Simulation summary

amorphous InGaZnO4 with one O atom replaced by N (O site with d(O–Zn) = 1.91 Å and d(O–In) = 2.09, 2.18, 2.27 Å in the defect-free cell) was studied in HSE06 (remark: a learned potential made the glass; not checked against measurements, and a related check on crystals missed; a single hole may be bound too weakly; one site in one model), where its U_eff equals 0.54 eV.
An In atom (bonded to 6 O; 2.59 Å from the defect) at interstitial H (charge +1; as a hydroxyl; nearest metals In at 2.6 Å, In at 2.6 Å, Zn at 2.7 Å, Zn at 2.8 Å and Zn at 3.0 Å) in amorphous ternary oxide containing indium and zinc in a mole ratio of 2 to 1 was studied in r2SCAN (remark: such values missed their lab check, which had only other elements; a learned potential made the glass; includes a lasting rearrangement of the glass; the sign means little, as η is near 1), where its quadrupole coupling constant C_Q of ¹¹⁵In equals -155 MHz and its asymmetry parameter of the nuclear quadrupole interaction equals 0.93.
Antisite Ru on the Si sublattice (Ru_Si) in Ru2Si [Pnma, orthorhombic] was studied in RPBE + dilute-defect thermodynamics (remark: not checked against measurements), where its effective defect formation energy in the stoichiometric compound at low temperature equals 0.98 eV.
Within transition-state theory on HSE06-D3(BJ)//r²SCAN+rVV10, the reaction O-H* + MoF6 → O-MoF5* + HF on amorphous Si2N2O (1.7 NH2/nm², 3.4 OH/nm², 3.4 NH/nm²) (cell footprint 1.18 nm², gas pressure set to 10 Pa) (remark: r2SCAN+rVV10 missed its lab check on sticking probabilities; includes a surface proton's move; its edge-sharing tetrahedra may be unusually reactive; one patch of a glass that a learned potential made; the slab has a lower form) is found to have a log10 of the site-normalised net rate (s⁻¹) at 150 °C, parallel reactions not considered of 2.7, a log10 of the site-normalised net rate (s⁻¹) at 250 °C, parallel reactions not considered of 1.9, a log10 of the site-normalised net rate (s⁻¹) at 350 °C, parallel reactions not considered of 1.4 and a log10 of the site-normalised net rate (s⁻¹) at 450 °C, parallel reactions not considered of 1.0.
The reaction NH2* + benzaldehyde → N=C7H6* + H2O on a-Si3N4 surface bearing 4.3 NH2 groups and 4.3 NH groups per nm² (cell footprint 1.16 nm², gas pressure set to 10 Pa) was studied in transition-state theory on r²SCAN+rVV10 (remark: this method missed its lab check on sticking probabilities; its edge-sharing tetrahedra may be unusually reactive; one patch of a glass that a learned potential made; the saddle may be that of another motion; the slab has a lower form; with estimated vibrations), where its log10 of the site-normalised net rate (s⁻¹) at 150 °C, parallel reactions not considered equals -13.0, its log10 of the site-normalised net rate (s⁻¹) at 250 °C, parallel reactions not considered equals -11.2, its log10 of the site-normalised net rate (s⁻¹) at 350 °C, parallel reactions not considered equals -9.9 and its log10 of the site-normalised net rate (s⁻¹) at 450 °C, parallel reactions not considered equals -8.9.
Within a mean-field microkinetic model on RPBE//rev-vdW-DF2 (worse than guessing on published processes), thermal ALD of Rh on Rh(111) using Rh(C2H4)2(acac) and CH3OH (doses: 10 Pa for 2 s then 100 Pa for 10 s, with 5 s purges, acac: acetylacetonate) (remark: this model missed its lab check; the model has no sink for the precursor's carbon, so any that stays limits growth; saturation is unsure, as dense layers rebuild the surface; no growth of Rh; that may be false, as this functional puts deposition too far uphill) is found to have a net Rh GPC at 100 °C of 0.00 atoms/nm², a net Rh GPC at 200 °C of 0.00 atoms/nm², a net Rh GPC at 300 °C of 0.00 atoms/nm² and a net Rh GPC at 400 °C of 0.00 atoms/nm².
the reaction TiBr2* → TiBr* + Br* on Si-terminated C49-TiSi2(021) (axes a < c < b) was studied in rev-vdW-DF2, where its Ti–Br distance in the transition state, breaking bond equals 3.42 Å, its magnitude of the imaginary frequency at the transition state in the rigid-slab approximation equals 30 1/cm, its net atomic Bader charges summed over the adsorbate in the transition state equals 0.11 e and its ZPE correction to E_a,fwd equals 0.00 eV.
Within PBEsol on rescaled r²SCAN geometries, a free-standing 1.27 nm diameter [111] nanowire of copper (Cu) [Fm-3m, cubic] (69-atom repeat unit) is found to have a Fermi-level DOS per atom of 0.447 states/(eV atom).
Within LDA, antipolar orthorhombic (Pbca) HfO2 with Ce on 6.25% of the cation sites (clamped to the polar phase's (111) plane at +2% biaxial strain, in its own lowest orientation, one quasi-random Hf30Ce2O64 cell) (remark: not checked against measurements) is found to have a min(a_pc, b_pc, c_pc) of 5.037 Å, an intermediate edge length of the pseudocubic cell of 5.062 Å and a longest pseudocubic lattice parameter of 5.233 Å.
Within HSE06 ΔSCF on r²SCAN+rVV10 geometries, an O atom (in C4H10AlO4; bonded to H and O; accepting an H bond from O, donating an H bond to O) of the adsorbed product of the step O-AlMe(OiPr)* + O3 → O-Al(OiPr)(CH2-OOOH)* (earlier: AlMe2(OiPr) monomer binds at O-H and loses Me as CH4) on (101) surface of α-cristobalite SiO2 with a single-silanol density of 4.9 nm⁻² (coverage = 0.61/nm2) (remark: not checked against measurements; the product may have lower forms; less sure, as electrons probably drifted into a level that the hole pulls down) is found to have a chemical shift ΔE_b of the oxygen 1s binding energy relative to oxygen bonded to oxygen in O3 vapour of -2.18 eV.
an interstitial H2O (molecular or as 2 OH) in a-In-Ga-Zn-O with In:Ga:Zn = 1:1:2 (averaged over sites neighbouring voids) was studied in r2SCAN (remark: a learned potential made the glass; not checked against measurements, and a related check on crystals missed), where its E_2OH − E_molecule equals -0.56 eV.
gaseous As(SiH3)⁺ (doublet, rearranged, cation of: (silyl)arsenic) was studied in ωB97X-D3(BJ), where its zero-point energy correction equals 0.617 eV, its harmonic wavenumber of the lowest-frequency vibration equals 412 1/cm and its highest harmonic vibrational frequency equals 2321 1/cm.
Se_ad on the S-terminated surface of free-standing monolayer WSSe (Janus 2H) was studied in rev-vdW-DF2 (remark: not checked against measurements), where its energy of formation when neutral, from solid selenium equals 1.32 eV.
Within r²SCAN+rVV10, the band of the bend of OH bonded to two Hf (the 3rd highest in wavenumber of 5 such; one mode per cell) at the reacting site after the step O-H* + HfBr4 → O-HfBr3* + HBr on hydroxylated monoclinic HfO2(-111), with 2.3 terminal OH and 2.3 bridging OH per nm² (1.3 nm² cell) (remark: not checked against measurements; the product may have lower forms) is found to have an infrared intensity per cell for polarization perpendicular to the surface of 72 km/mol.
rutile-type TiO2 with 1 Si substituted for Ti per 8 formula units (pseudomorphic (101) film on MoO2, P1 symmetry, referred to the ideal rutile axes) was studied in LDA (remark: the same calculation in r2SCAN+rVV10 missed its lab check; the cell is polar, so this may be a frozen ferroelectric's response; r2SCAN+rVV10 missed a lab check of how strain shifts anatase's soft mode; undoped rutile TiO2 comes out much too soft), where its frequency of the soft mode polarized along a equals 91 1/cm, its wavenumber of the soft transverse optical phonon polarised along b equals 53 1/cm, its c-axis soft-mode frequency equals 111 1/cm, its relative contribution of the soft mode to the lattice dielectric constant along a equals 0.12, its b-axis soft-mode contribution normalized to the b-axis ionic dielectric constant equals 0.16 and its soft-mode fraction of the ionic dielectric tensor component ε_ion,cc equals 0.22.
a single Cu adatom on Ru(0001) was studied in PBEsol (remark: the same calculation in r2SCAN+rVV10 missed its lab check on metal adatoms), where its energy of adsorption from the free atom (negative for stable adsorption) equals -3.622 eV.
the surface reaction cyclo[CCCCHCHCH]* → CCHCHCHCC* on a RuAl(100) surface terminated by Al was studied in harmonic transition-state theory on optB88-vdW//rev-vdW-DF2 (remark: the same calculation in rev-vdW-DF2 missed its lab check on barriers; only an estimate, as no saddle converged), where its 200 °C forward rate constant, log10(k/s⁻¹) equals -10.4, its 300 °C forward rate constant, log10(k/s⁻¹) equals -6.3, its 400 °C forward rate constant, log10(k/s⁻¹) equals -3.4 and its lg(k_rev/s⁻¹) at 300 °C equals 5.3.
Within r²SCAN+rVV10, the reaction Si-C + HCl → Si-Cl + H-C of one molecule with one Si-C bond in hydrogenated amorphous SiCN with 39 atomic percent hydrogen (simulated as Si36N22C28H54) (at one 1.89 Å bond picked for a low transition state and for a low product, with the attacked Si bonded to 1 H, 1 N and 2 C, and the leaving C to 1 H and 3 Si at angles of 90°, 110° and 146° to the bond) (remark: the glass is a bond-switching model) is found to have a calculated E_LUMO − E_HOMO at Γ for the starting cell without the molecule of 3.94 eV, a calculated Γ-point band gap of the supercell in the pre-reaction complex of 3.99 eV and a calculated E_g (supercell, Γ, product state) of 4.05 eV.
Within r2SCAN, a-Al2O3/a-InGaZnO4 interface with a nearby oxygen vacancy (0.4 Å into the amorphous Al2O3 from interface 2, total charge 0, reaction: the O vacancy + H2 → 2 H on its cations) (remark: one path at one site in one model; the H2 is bound to the site; not checked against measurements) is found to have an E_TS − E(site⁰) − E(H2, gas) of 1.32 eV and an energy of the final state with respect to the neutral site plus free H2 of 0.32 eV.
Within r2SCAN, the B–F complex (B_Si–F_i) in silicon (Si) (charge 0, C1 but nearly Cs symmetry, atom: the defect's F, with 2 Si as neighbours) is found to have a largest eigenvalue of the on-site force-constant matrix (all other atoms held fixed) of 20.8 eV/Å², an intermediate principal value of the onsite force-constant tensor Φ_ii (all other atoms clamped) of 0.95 eV/Å² and an on-site IFC (softest axis, other atoms fixed) of 0.91 eV/Å².
A Si dangling bond (backed by two Si and one Ge, a model of the Pb1 centre) with added OH near the interface of SiO2 on pseudomorphic Si0.75Ge0.25(001) with the in-plane lattice constant of Si (d_int = 1.0 Å (in Si0.75Ge0.25, from interface #1)) was studied in HISS (remark: one site in one model; shallow levels aren't counted; a lower structure may be missing), where its stable charge state across the Si0.75Ge0.25 band gap equals 0.00 e.
Within HSE06+rVV10 on r²SCAN+rVV10 geometries, one aluminum atom on an unsupported 1H-MoS2 monolayer with a pair of sulfur vacancies stacked directly above one another in the two faces (initial adsorption site, periodic layer of 79 atoms per supercell) is found to have a HOMO energy referenced to vacuum at the atom-bearing face of -6.00 eV and a LUMO energy referenced to vacuum at the atom-bearing face of -4.67 eV.
Within PBE0-D3(BJ)//ωB97X-D3(BJ), the gas-phase dissociative electron attachment e⁻ + GaMe3(PMe3) → GaMe2(PMe3) + CH3⁻ (remark: not checked against measurements) is found to have a thermochemical threshold at 0 K of 3.21 eV.
Cleavage through a sheet of Hf on Al sites in the (111) plane of aluminum (Al) [Fm-3m, cubic] (Hf areal density 3.63 nm⁻², i.e. 1 per 4 in-plane primitive cells, uncharged cell, interlayer spacing 2.30 Å at the cut) was studied in PBEsol on rescaled r²SCAN geometries (remark: not checked against measurements), where its Griffith work of fracture after relaxation (both fracture surfaces together) equals 2.19 J m⁻².